First-principles data

compound; symmetry; method; formation enthalpy [eV per atom]
Gd3PdAl3Ge2; P-62m; DFT (r2SCAN); -0.84